Y2AuZn7 (P-4m2); r2SCAN meta-GGA; colour parameter L* 82; redness (a*) 4; yellowness (b*) 22; CIELAB chroma 22
monoclinic Bi₄Pd₂Sr₃ (C2/m, no. 12); r2SCAN+rVV10; ħω_p 1.52 eV; vF,rms 3.62 ×10⁵ m/s; ρ0λ product 87.9 ×10⁻¹⁶ Ω m²; smallest intraband plasma frequency 0.73 eV; largest principal plasma frequency 2.00 eV; resistivity–mean free path product along the best axis 55.9 ×10⁻¹⁶ Ω m²
tetragonal Bi₂InZr (P4/mmm, no. 123); r2SCAN+rVV10; DOS at EF 0.43 per eV per atom
orthorhombic C₁₂H₂₀Si₂ (C222₁, no. 20); r2SCAN+rVV10; main component Vzz of the EFG tensor at Si 2.15 ×10²¹ V/m²; electric field gradient asymmetry η at the silicon nucleus 0.22
Tl2GeF6 (P-3m1); r2SCAN meta-GGA; energy spacing of the two uppermost valence bands 0.00 eV
orthorhombic Ga₂Ru₃Sc (Cmmm, no. 65); r2SCAN meta-GGA; 450 nm reflectance 46 %; 550 nm reflectance 42 %; 633 nm reflectance 42 %; 650 nm reflectance 43 %
Np2ClF6 (Immm); r2SCAN+U; Np-site μ_spin magnitude (incl. SOC) 2.90 Bohr magnetons; total spin magnetic moment with spin-orbit coupling 6.74 μB per formula unit
hexagonal SnZr₄SbN₂ (P-6m2, no. 187); r2SCAN meta-GGA; heat of formation -1.22 eV/atom
Co3RuIr4 (P4/mmm); r2SCAN meta-GGA; shortest Co–Ir distance 2.57 Å; shortest Ru–Ir distance 2.67 Å
Pb2(HF2)F3 (Cmcm); r2SCAN + spin-orbit coupling; spin-orbit-induced spin splitting in the valence band 0.00 meV; valence-band spin-splitting coefficient α 0.00 eV Å; spin-orbit-induced spin splitting in the conduction band 0.00 meV; conduction-band spin-splitting coefficient α 0.00 eV Å
rhombohedral RuV₃Nb₂ (R-3m, no. 166); r2SCAN meta-GGA; average imaginary part of the interband relative permittivity (800–2500 nm) 43
Ta2Se8I (I422); r2SCAN+rVV10; average net Bader charge per Ta atom 1.73 e; average net Bader charge per Se atom -0.39 e; average net Bader charge per I atom -0.34 e
tetragonal Ga₉In₂Ag (P4/mmm, no. 123); r2SCAN meta-GGA; DOS at EF 0.38 per eV per atom
Ba4CoTi2O10 (Cmce); r2SCAN+U; valence band edge splitting ΔEv between spin channels 0.13 eV; spin splitting between the conduction band edges 0.31 eV
rhombohedral U₂CaSrO₈ (R-3m, no. 166); r2SCAN meta-GGA; shortest U–O distance 1.96 Å; shortest Ca–O distance 2.41 Å; shortest Sr–O distance 2.52 Å
trigonal TcMnBr₆ (P-31m, no. 162); r2SCAN+U+rVV10; cell volume per atom 29.2 A^3/atom